transition-state theory on RPBE//r2SCAN+rVV10 gives the reaction Zn-O-H* + SiCl4 → Zn-O-SiCl3* + HCl (next cycle's ligand exchange; following O-H* + ZnMe2 → O-ZnMe* + CH4 and then O-ZnMe* + H2O → O-Zn(OH)* + CH4; the grafted Zn is bonded to one O and one OH of the surface) on low-cristobalite SiO$_2$(101) carrying 4.9 single (Q³) SiOH groups per 100 Å² (1.63 nm² cell) (remark: r2SCAN+rVV10 missed its lab check on barriers; a higher saddle may lie on the way; other bonds change too; this method's largest rise lies between other states) a log10 of the reaction rate per free site (s⁻¹) from the gas phase at 1 Torr and 100 °C of -5.8, a log10 of the reaction rate per free site (s⁻¹) from the gas phase at 1 Torr and 200 °C of -4.4, a log10 of the reaction rate per free site (s⁻¹) from the gas phase at 1 Torr and 300 °C of -3.4 and a log10 of the reaction rate per free site (s⁻¹) from the gas phase at 1 Torr and 400 °C of -2.7.
r2SCAN on HSE06 geometries predicts that a defect pair of a tin dopant on a hafnium site and a tin dopant on a hafnium site in monoclinic hafnium oxide [P2$_1$/c] (charge -1, spin 1/2, about C1 symmetry, nucleus: O with 2 Hf at 2.01 to 2.10 Å and 1 Sn at 2.06 Å, 2.06 Å from the atom with the most spin) (remark: this charge is never the stable one; in a test radical the isotropic part was over 25% off the all-electron value) has an a$_{iso}$(¹⁷O) of -58.2 MHz and an anisotropic part b of the ¹⁷O hyperfine interaction (A∥ = a$_{iso}$ + 2b) of -9.05 MHz.